| Formula | Space group | Method | Interband ε2 averaged over 800–2500 nm |
|---|---|---|---|
| TiSi (titanium monosilicide) | Cmcm | r²SCAN | 39 |
| hafnium titanium nitride Hf2Ti2N3 | C2/m | r²SCAN | 33 |
| Eu-Ir compound Eu4Ir | I4_1/amd | r²SCAN | 30 |
| Pd4Ag3 | I4/mmm | r²SCAN | 32 |
| Y-Au-Al compound YAu3Al7 | R-3c | r²SCAN | 25 |
| Zr-Ni-Al compound ZrNiAl | P-62m | r²SCAN | 31 |
| La-Ir-Pt-Ga compound La2Ir3PtGa4 | P-4m2 | r²SCAN | 36 |
| Y3Pt2Ge3 | Cmcm | r²SCAN | 24 |
| Pd3GaBi2 | Cmc21 | r²SCAN | 63 |
| Mg-Zn-Ga compound Mg3Zn4Ga2 | C2/m | r²SCAN | 46 |
| InSnSb2 | R-3m | r2SCAN+rVV10 | 34 |
| Ba2Ni2Ag | Immm | r²SCAN | 25 |
| dysprosium copper germanide Dy3Cu4Ge4 | Immm | r²SCAN | 18 |
| Sc-Ni-Bi compound Sc2Ni2Bi | P4/mbm | r²SCAN | 29 |
| Zr2TaRh3 | Immm | r²SCAN | 31 |
| yttrium rhodium germanide YRhGe | Cmcm | r²SCAN | 25 |